The C_O-Zr_Al associate in sapphire (Al₂O₃) (charge 0, spin 1/2, about C1 symmetry, nucleus: O with 3 Al at 1.84 to 1.98 Å and 1 Zr at 2.08 Å, 4.05 Å from the atom with the most spin) was studied in DD-PBE0 on HSE06 geometries, where its isotropic ¹⁷O hyperfine coupling a equals -17.4 MHz, its axial ¹⁷O hyperfine coupling b (A∥ = a + 2b) equals -4.61 MHz, its quadrupole coupling eQVzz/h of ¹⁷O equals 2.36 MHz and its net spin on the atom (in its Voronoi cell) equals 0.024 electrons.
Within DFT-HSE06, the Ti_Zr-Vac_O associate in monoclinic ZrO₂ (P2₁/c) (charge +1, spin 1/2, on the O site with 3 Zr at a mean 2.09 Å, about C1 symmetry, nucleus: O with 1 Ti at 1.95 Å and 2 Zr at 2.11 to 2.17 Å, 1.95 Å from the atom with the most spin) is found to have an isotropic ¹⁷O hyperfine coupling a of 4.88 MHz, an axial ¹⁷O hyperfine coupling b (A∥ = a + 2b) of -1.71 MHz, a net spin on the atom (in its Voronoi cell) of -0.001 electrons, a net s spin on the atom (in its PAW sphere) of -0.001 electrons and a net p spin on the atom (in its PAW sphere) of -0.012 electrons.
Within DFT-HSE06, a vanadium-for-hafnium substitution in monoclinic HfO₂ (P2₁/c) (charge -2, spin 3/2, about C1 symmetry, nucleus: O with 3 Hf at 2.09 to 2.21 Å and 1 V at 2.28 Å, 2.28 Å from the atom with the most spin) is found to have an isotropic ¹⁷O hyperfine coupling a of -1.77 MHz, an axial ¹⁷O hyperfine coupling b (A∥ = a + 2b) of 0.58 MHz, a quadrupole coupling eQVzz/h of ¹⁷O of 0.43 MHz, a field-gradient asymmetry η of 0.42, a net spin on the atom (in its Voronoi cell) of 0.031 electrons and a net p spin on the atom (in its PAW sphere) of 0.004 electrons.
Within PBEsol on HSE06 geometries, the Ga_Mg-N_O associate in rock-salt MgO (charge +1, spin 1/2, about C2v symmetry, nucleus: O with 1 Ga at 2.06 Å and 5 Mg at 2.11 to 2.18 Å, 2.88 Å from the atom with the most spin, mean of 4 alike) is found to have an isotropic ¹⁷O hyperfine coupling a of 0.65 MHz, an axial ¹⁷O hyperfine coupling b (A∥ = a + 2b) of -2.72 MHz, a quadrupole coupling eQVzz/h of ¹⁷O of -2.22 MHz and a net spin on the atom (in its Voronoi cell) of 0.014 electrons.